Computed values

We ran vdW-DF-cx on hexagonal close-packed Y and found that its elastic constant C66 is 26.1 GPa. When it is measured, the C66 is 24.7 GPa.